| Formula | Functional | Closest Se separation at the energetically most favourable adsorption site [Å] | Height h at the preferred adsorption site, above the top atom of the clean surface [Å] | Bader charge in the ground-state adsorption site [e] | Unsigned Hirshfeld spin moment of the adatom in its ground-state adsorption site [μ_B] |
|---|---|---|---|---|---|
| single Co atom adsorbed on monolayer MoSe2 | r²SCAN+rVV10 | 2.21 | 0.99 | 0.39 | 1.28 |